First-principles data

4H-silicon carbide, B_i defect, overall spin moment 0 μB when the defect charge is +3, 1 μB when it is +2, metastable arrangement when it is +3
functional: r2SCAN
remark: this method missed its lab check
transition level above valence band (+3/+2): 0.35 eV
transition level below conduction band (+3/+2): 2.25 eV

substitutional nitrogen impurity (N_O) in amorphous InGaZnO4 prepared by melt quenching at 3 K/ps, original O-site coordination: Ga, Zn and In at 1.82, 1.91 and 2.07 Å, respectively
functional: r2SCAN
remark: a learned potential made the glass; not checked against measurements, and a related check on crystals missed; one site in one model; in a larger cell the conduction band may take its electrons
transition level above valence band (+1/-1): 1.01 eV

Si2N2O (space group Cmc21), O on N's site next to a vacancy of Si, in its lowest form at each charge
functional: r2SCAN
remark: not checked against measurements
transition level above valence band (+1/0): 0.57 eV
pressure coefficient of the transition level's height above the valence band (+1/0): 2 meV/GPa
pressure coefficient of the transition level's depth below the conduction band (+1/0): 65 meV/GPa

an extra Mo atom in amorphous silicon oxycarbide with 9% C and no H, mean over cells' lowest sites
functional: DD-PBE0 on r2SCAN geometries
remark: not checked against measurements; the glass is a bond-switching model
transition level above valence band (+3/+2): 1.21 eV
transition level above valence band (+2/+1): 3.49 eV
transition level above valence band (+1/0): 3.76 eV

Se substitutional at the In site of freestanding single-layer InSe
functional: HSE06
remark: the defect holds the carrier little better than the perfect sheet does; such values missed their lab check
transition level above valence band (+2/+1): -0.41 eV
transition level below conduction band (+2/+1): 2.68 eV
transition level relative to the vacuum level (+2/+1): -6.85 eV

BN (space group F-43m), interstitial Fe
functional: HSE06
remark: a lower state may be missing; less sure for a partly filled d or f shell; the host's gap may be too narrow; this method missed its lab check
transition level above valence band (+2/+1): 2.34 eV
transition level below conduction band (+2/+1): 3.45 eV
transition level above valence band (+1/0): 3.62 eV
transition level below conduction band (+1/0): 2.17 eV
transition level above valence band (0/-1): 4.73 eV
transition level below conduction band (0/-1): 1.06 eV

B-niobium pentoxide (space group C2/c, No. 15), Ru_i defect
functional: G0W0@r2SCAN + r2SCAN relaxation energies
remark: a lower state may be missing; less sure for a partly filled d or f shell; a charge may not be stable; the host's gap is unsure; not converged with the cell's size; not checked against measurements
transition level above valence band (+3/+2): 2.04 eV

α-alumina, Co_Al defect, lowest-energy structure taken separately for each charge
functional: DD-r2SCAN
remark: not checked against measurements
transition level above valence band (0/-1): 3.83 eV
pressure coefficient of the transition level's height above the valence band (0/-1): 33 meV/GPa
pressure coefficient of the transition level's depth below the conduction band (0/-1): 17 meV/GPa

Si substitutional at the Ga site of freestanding single-layer GaSe
functional: rev-vdW-DF2
remark: such values missed their lab check
transition level above valence band (+1/-1): 1.68 eV
transition level below conduction band (+1/-1): 0.19 eV
transition level relative to the vacuum level (+1/-1): -4.34 eV

monoclinic hafnium oxide (space group P21/c, No. 14), W_Hf defect, overall spin moment 2 μB when the defect charge is -2, 1 μB when it is -3, metastable arrangement when it is -3
functional: DD-r2SCAN
remark: one charge is never the lowest (negative U); the same atoms are lower as another defect
transition level above valence band (-2/-3): 6.30 eV
transition level below conduction band (-2/-3): 0.28 eV

zinc-blende indium phosphide (space group F-43m, No. 216), B_i defect
functional: HSE06
remark: a lower state may be missing; this method missed its lab check
transition level above valence band (+3/+1): 0.37 eV
transition level below conduction band (+3/+1): 1.04 eV
transition level above valence band (+1/0): 1.38 eV
transition level below conduction band (+1/0): 0.04 eV

sphalerite (zinc sulfide), P_S defect, lowest-energy structure taken separately for each charge
functional: DD-r2SCAN
remark: not checked against measurements
transition level above valence band (0/-1): 1.07 eV
pressure coefficient of the transition level's height above the valence band (0/-1): -9 meV/GPa
pressure coefficient of the transition level's depth below the conduction band (0/-1): 70 meV/GPa
observed: ZnS (phase not stated): defect level above the valence band 550 meV (for P, acceptor)

zinc-blende Si0.5Ge0.5, Si_i defect, atomically ordered alloy, net magnetization 0 μB/cell (q = +2), 1 μB/cell (q = +1)
functional: HISS
remark: it has rearranged away from the named sites; one charge is never the lowest (negative U); this method missed its lab check
transition level above valence band (+2/+1): 0.91 eV
transition level below conduction band (+2/+1): 0.44 eV

vacancy at a Sn site in free-standing monolayer puckered SnSe
functional: r2SCAN+rVV10
remark: depends on the cell's size; one charge is never the lowest in HSE06 (negative U); such values missed their lab check
transition level above valence band (0/-1): 0.34 eV
transition level below conduction band (0/-1): 1.05 eV
transition level relative to the vacuum level (0/-1): -4.31 eV

one Na interstitial in porous carbon-doped oxide (SiCOH) with a methyl-to-Si ratio of 2/3, ensemble mean over amorphous models, lowest-energy site in each
functional: PBEsol on r2SCAN geometries
remark: not checked against measurements; the glass is a bond-switching model
transition level above valence band (+1/0): 4.84 eV

Se_Mo substitutional impurity in unsupported Janus monolayer MoSSe with 2H structure
functional: dielectric-dependent range-separated hybrid r2SCAN
remark: such values missed their lab check
transition level above valence band (+1/0): 0.57 eV
transition level below conduction band (+1/0): 2.02 eV
transition level relative to the vacuum level (+1/0): -5.76 eV
transition level above valence band (0/-1): 1.65 eV
transition level below conduction band (0/-1): 0.94 eV
transition level relative to the vacuum level (0/-1): -4.68 eV

wurtzite aluminum nitride, As_N defect
functional: DD-RSH-CAM
remark: a charge may not be stable
transition level above valence band (0/-1): 6.35 eV
transition level below conduction band (0/-1): 0.05 eV

monoclinic zirconia, Fe_i defect
functional: DD-RSH-CAM
remark: a lower state may be missing; less sure for a partly filled d or f shell; this method missed its lab check
transition level above valence band (+4/+3): 1.09 eV
transition level below conduction band (+4/+3): 5.19 eV
transition level above valence band (+3/+2): 1.97 eV
transition level below conduction band (+3/+2): 4.32 eV
transition level above valence band (+2/+1): 4.87 eV
transition level below conduction band (+2/+1): 1.41 eV

α-calcium fluoride, Ti_i defect
functional: r2SCAN with HSE06 band edges
remark: a lower state may be missing; the guest may have taken a host atom's site; less sure for a partly filled d or f shell; an unsure finite-size correction; the host's gap may be too narrow
transition level above valence band (+4/+3): 3.03 eV
transition level below conduction band (+4/+3): 6.41 eV
transition level above valence band (+3/+2): 3.73 eV
transition level below conduction band (+3/+2): 5.71 eV

2H-tungsten diselenide, La_W defect
functional: r2SCAN+rVV10 with HSE06 band edges
remark: not converged with the cell's size; less sure for a partly filled d or f shell; a charge may not be stable; this method missed its lab check
transition level above valence band (-2/-3): 1.31 eV
transition level below conduction band (-2/-3): 0.19 eV

NH2-for-Se substitution in a suspended 2H-MoSe2 monolayer
functional: r2SCAN+rVV10
remark: such values missed their lab check
transition level above valence band (+1/0): 0.87 eV
transition level below conduction band (+1/0): 0.70 eV
transition level relative to the vacuum level (+1/0): -4.71 eV
transition level above valence band (0/-1): 1.72 eV
transition level below conduction band (0/-1): -0.15 eV
transition level relative to the vacuum level (0/-1): -3.86 eV

S-site Te in free-standing 1T-ZrS2 single layer
functional: r2SCAN+rVV10
remark: one charge is never the lowest in HSE06 (negative U); such values missed their lab check
transition level above valence band (+2/+1): -0.02 eV
transition level below conduction band (+2/+1): 1.55 eV
transition level relative to the vacuum level (+2/+1): -6.82 eV
transition level above valence band (+1/0): 0.04 eV
transition level below conduction band (+1/0): 1.50 eV
transition level relative to the vacuum level (+1/0): -6.76 eV

wurtzite GaN (space group P63mc), Li on Ga's site, net spin 3 μB at charge +1 and 2 μB at charge 0
functional: r2SCAN
remark: the same atoms are lower as another defect; the spin is unsure; one charge would lose its carrier to a band; this method missed its lab check
transition level above valence band (+1/0): -0.11 eV
transition level below conduction band (+1/0): 2.48 eV

boron carbide (space group Cm, No. 8), Co_i defect
functional: G0W0@r2SCAN + r2SCAN relaxation energies
remark: a lower state may be missing; less sure for a partly filled d or f shell; the host's gap may be too narrow; not converged with the cell's size; not checked against measurements
transition level above valence band (0/-1): 2.53 eV

c-silicon, Cu_i defect
functional: r2SCAN with HSE06 band edges
remark: a lower state may be missing; less sure for a partly filled d or f shell; may be too deep; only probably shallow
transition level above valence band (+1/0): 1.05 eV
transition level below conduction band (+1/0): 0.09 eV
observed: Si (Fd-3m): defect level below the conduction band 0.15 eV (for Cu, donor, interstitial Cu)

O on Te's site beside a vacancy of Te across the layer in free-standing monolayer 2H-MoTe2
functional: r2SCAN+rVV10
remark: such values missed their lab check
transition level above valence band (+2/+1): -0.44 eV
transition level below conduction band (+2/+1): 1.61 eV
transition level relative to the vacuum level (+2/+1): -5.51 eV
transition level above valence band (+1/0): -0.13 eV
transition level below conduction band (+1/0): 1.30 eV
transition level relative to the vacuum level (+1/0): -5.21 eV

C-type scandium oxide, V_O–V_O complex, lowest-energy structure taken separately for each charge
functional: r2SCAN
remark: not checked against measurements
transition level above valence band (0/-1): 4.35 eV
pressure coefficient of the transition level's height above the valence band (0/-1): 9 meV/GPa
pressure coefficient of the transition level's depth below the conduction band (0/-1): -1 meV/GPa

Al_S defect in a free-standing 2H-MoS2 monolayer
functional: rev-vdW-DF2
remark: such values missed their lab check
transition level above valence band (-1/-2): 2.37 eV
transition level below conduction band (-1/-2): -0.64 eV
transition level relative to the vacuum level (-1/-2): -3.79 eV

ordered In0.75Al0.25As (space group P-43m, No. 215), P_i defect, chemically ordered alloy
functional: DD-RSH-CAM
remark: a lower state may be missing; spin-orbit coupling matters here, and is left out; a charge may not be stable; this method missed its lab check
transition level above valence band (+3/+1): 0.01 eV
transition level below conduction band (+3/+1): 1.14 eV
transition level above valence band (0/-1): 1.11 eV
transition level below conduction band (0/-1): 0.05 eV

alpha-aluminum fluoride, W_i defect
functional: DD-RSH-CAM
remark: a lower state may be missing; spin-orbit coupling matters here, and is left out; less sure for a partly filled d or f shell; a charge may not be stable; the host's gap may be too wide; this method missed its lab check
transition level above valence band (+2/+1): 10.04 eV
transition level below conduction band (+2/+1): 5.48 eV
transition level above valence band (-2/-3): 14.33 eV
transition level below conduction band (-2/-3): 1.19 eV
transition level above valence band (-3/-4): 14.55 eV
transition level below conduction band (-3/-4): 0.96 eV

sphalerite zinc selenide, B_Se defect
functional: DD-RSH-CAM
transition level above valence band (+1/0): 0.98 eV
transition level below conduction band (+1/0): 2.10 eV
transition level above valence band (0/-1): 1.39 eV
transition level below conduction band (0/-1): 1.69 eV
transition level above valence band (-1/-2): 2.37 eV
transition level below conduction band (-1/-2): 0.71 eV
observed: ZnSe (F-43m): defect level below the conduction band 25.6 meV (for B, donor)

Co_S defect in a free-standing 2H-WS2 monolayer
functional: r2SCAN+rVV10
remark: such values missed their lab check
transition level above valence band (+1/0): 0.42 eV
transition level below conduction band (+1/0): 1.55 eV
transition level relative to the vacuum level (+1/0): -5.53 eV
transition level above valence band (0/-1): 1.88 eV
transition level below conduction band (0/-1): 0.09 eV
transition level relative to the vacuum level (0/-1): -4.07 eV